When the monoclinic YNiZn<sub>3</sub> (010) surface [#11] (8.0 Å film) is calculated with r2SCAN, the E<sub>surf</sub> is 1.30 J/m2.
We ran MACE-MPA-0 (machine-learned potential) on the rhombohedral CaAu<sub>2</sub>Al (11-20) surface [#166] (8.9 Å film) and found that its E<sub>surf</sub> is 0.78 J/m2.
We ran r2SCAN on the tetragonal RbCuCl<sub>3</sub> (100) surface [#139] (6.8 Å film) and found that its E<sub>surf</sub> is 0.20 J/m2.
We ran LDA on the (001) surface of ScCuSSe [C2/m] (11.7 Å film) (remark: doubtful: it includes the strain energy of another functional's geometry) and found that its E<sub>surf</sub> is 0.40 J/m2.
When the tetragonal ZrVGe (001) surface [#139] (7.2 Å film) is calculated with PET-MAD-S 1.6 (machine-learned potential), the E<sub>surf</sub> is 1.74 J/m2.
We ran MEAM (force field) on the orthorhombic Co<sub>3</sub>Cu<sub>4</sub> (110) surface [#44] (10.1 Å film) and found that its E<sub>surf</sub> is 1.44 J/m2.
We ran r2SCAN+D3(BJ) on the rhombohedral Sc<sub>4</sub>AgCu<sub>2</sub>Ga (10-10) surface [#166] (5.4 Å film) and found that its E<sub>surf</sub> is 1.74 J/m2.
When the monoclinic BaAgF<sub>6</sub> (010) surface [#12] (7.7 Å film) is calculated with HSE06 (remark: doubtful: it includes the strain energy of another functional's geometry), the E<sub>surf</sub> is 0.13 J/m2.
When the (101) surface of Rb2TeCl6 [I4/m] (5.9 Å film) is calculated with PBEsol, the E<sub>surf</sub> is 0.06 J/m2.
When the trigonal Co<sub>2</sub>GaGe<sub>2</sub> (0001) surface [#164] (4.7 Å film) is calculated with PBEsol, the E<sub>surf</sub> is 1.16 J/m2.
When the (11-20) surface of Zr2Ni4InGa [P-3m1] (10.4 Å film) is calculated with HSE06 (remark: doubtful: it includes the strain energy of another functional's geometry), the E<sub>surf</sub> is 1.86 J/m2.
We ran HISS on the tetragonal K<sub>2</sub>NiO<sub>2</sub> (110) surface [#139] (11.1 Å film) (remark: doubtful: it includes the strain energy of another functional's geometry) and found that its E<sub>surf</sub> is 0.20 J/m2.
When the monoclinic Pd<sub>7</sub>Au<sub>5</sub> (100) surface [#12] (12.8 Å film) is calculated with MACE-MPA-0 (machine-learned potential), the E<sub>surf</sub> is 1.20 J/m2.
When the (110) surface of Y5NiSe4 [I4/m] (12.6 Å film) is calculated with PBEsol, the E<sub>surf</sub> is 0.82 J/m2.
When the monoclinic BaLa<sub>8</sub>Ir<sub>4</sub> (110) surface [#12] (4.1 Å film) is calculated with PBEsol, the E<sub>surf</sub> is 0.92 J/m2.
We ran r2SCAN on the hexagonal V<sub>4</sub>AuCuC<sub>2</sub> (11-20) surface [#187] (7.2 Å film) and found that its E<sub>surf</sub> is 2.65 J/m2.
When the rhombohedral Mg<sub>2</sub>LaAu<sub>4</sub>Zn (10-10) surface [#166] (5.2 Å film) is calculated with HSE06 (remark: doubtful: it includes the strain energy of another functional's geometry), the E<sub>surf</sub> is 0.93 J/m2.
We ran HSE06 on the orthorhombic Hf<sub>2</sub>Zr<sub>2</sub>NbN<sub>5</sub> (010) surface [#44] (4.5 Å film) (remark: doubtful: it includes the strain energy of another functional's geometry) and found that its E<sub>surf</sub> is 1.45 J/m2.
We ran PBEsol on the cubic LiTaCoAl (110) surface [#216] (12.5 Å film) and found that its E<sub>surf</sub> is 2.37 J/m2.
When the monoclinic Hf<sub>5</sub>TiN<sub>5</sub> (100) surface [#12] (14.1 Å film) is calculated with r2SCAN, the E<sub>surf</sub> is 2.99 J/m2.
When the tetragonal Zr<sub>2</sub>Ta<sub>2</sub>Rh (101) surface [#139] (9.7 Å film) is calculated with r2SCAN, the E<sub>surf</sub> is 2.31 J/m2.
We ran PBEsol on the (101) surface of NaReO4 [I41/a] (9.8 Å film) and found that its E<sub>surf</sub> is 0.17 J/m2.
When the orthorhombic NaO (010) surface [#71] (12.1 Å film) is calculated with rev-vdW-DF2 (remark: doubtful: it includes the strain energy of another functional's geometry), the E<sub>surf</sub> is 0.59 J/m2.
When the (110) surface of ScHfRuCo [P4mm] (8.9 Å film) is calculated with PBEsol, the E<sub>surf</sub> is 2.25 J/m2.
When the orthorhombic BiPO<sub>4</sub> (100) surface [#63] (3.5 Å film) is calculated with HSE06, the E<sub>surf</sub> is 0.36 J/m2.
When the orthorhombic TiV<sub>5</sub> (100) surface [#65] (4.3 Å film) is calculated with HSEsol (remark: doubtful: it includes the strain energy of another functional's geometry), the E<sub>surf</sub> is 2.41 J/m2.
We ran PET-OMAD-S (machine-learned potential) on the monoclinic NbW<sub>3</sub>Mo<sub>6</sub> (100) surface [#11] (14.9 Å film) and found that its E<sub>surf</sub> is 3.28 J/m2.
We ran LDA on the monoclinic InGa<sub>4</sub>As<sub>4</sub>Sb (010) surface [#8] (4.1 Å film) (remark: doubtful: it includes the strain energy of another functional's geometry) and found that its E<sub>surf</sub> is 0.61 J/m2.
We ran r2SCAN on the rhombohedral AgZn<sub>2</sub>Ga (11-20) surface [#160] (4.4 Å film) (remark: doubtful: it includes the strain energy of another functional's geometry) and found that its E<sub>surf</sub> is 0.80 J/m2.
When the tetragonal TiNb<sub>2</sub> (100) surface [#139] (11.4 Å film) is calculated with r2SCAN+SOC, the E<sub>surf</sub> is 2.08 J/m2.
When the (110) surface of In3Te [P4/mmm] (8.3 Å film) is calculated with PBEsol, the E<sub>surf</sub> is 0.34 J/m2.
When the trigonal BaZnOS (11-20) surface [#156] (6.0 Å film) is calculated with HSE06, the E<sub>surf</sub> is 0.48 J/m2.